{"compound": "the reaction CH3CH2CH2* → CH3CHCH2* + H* on Ir(111)", "method": "rev-vdW-DF2", "remark": "not checked against measurements", "ΔE of reaction with adsorbates at infinite separation [eV]": -0.36}
{"compound": "clean Ru(0001) surface", "system": "reaction [C2H5S]* + HfCl4 → Cl* + [C2H5S]HfCl3 at a full inhibitor layer of diethyl sulfide (bound by Et2S → C2H5S* + C2H5*; 2.5 per nm²), A = 1.57 nm² per cell", "method": "rev-vdW-DF2//r2SCAN+rVV10", "remark": "not checked against measurements; the separated products may be too high", "net reaction energy with reactants and products at infinite separation [eV]": 1.10}
{"compound": "methylated amorphous SiO2 with 2.8 × 10¹⁴ Si-CH3/cm² and 1.4 × 10¹⁴ OH/cm² (SiOCH model)", "system": "reaction [C4H7O2]* + Ru(EtCp)2 → EtCp* + [C4H7O2]Ru(EtCp) (Ru(EtCp)2 = bis(ethylcyclopentadienyl)ruthenium) at a full inhibitor layer of butanoic acid (bound by nPrCOOH + OH* → C4H7O2* + H2O; 0.7 per nm²), A = 1.45 nm² per cell", "method": "optB88-vdW//r2SCAN+rVV10", "remark": "not checked against measurements; one patch of a glass that a learned potential made; the slab may have a lower form", "net reaction energy with reactants and products at infinite separation [eV]": 2.71}
{"compound": "Langmuir–Hinshelwood reaction of Rh(acac)2 with atomic oxygen to give Rh(CH3C(O)CHC(CH2)O)(acac)* and OH* on the Rh(211) facet", "system": "acac: acetylacetonate", "method": "optB88-vdW//rev-vdW-DF2", "remark": "this method puts whole depositions too far uphill", "ΔE of reaction with adsorbates at infinite separation [eV]": -0.49}
{"compound": "clean Mo(110) surface", "system": "reaction pyridine → C5H4N* + H* (by C-H scission), A = 1.12 nm² per cell", "method": "rev-vdW-DF2//r2SCAN+rVV10", "remark": "not checked against measurements", "reaction energy from the separated reactants to the adsorbed products [eV]": -2.95}
{"compound": "otherwise clean Si(001)-2×1", "system": "reaction SiCl3* → SiCl2* + Cl* (decomposition of an adsorbed fragment; the group's Cl moves to a surface Si atom that is two bonds from its site, and its Si atom bonds to a surface Si atom that is two bonds from its site) at the two atoms of one dimer (Si-SiCl3 and Si-Cl), 2.36 nm² cell", "method": "HSE06-D3(BJ)//r2SCAN+rVV10", "remark": "not checked against measurements; a state with two lone dangling bonds may have a lower, spin-polarized form", "reaction energy [eV]": -0.56}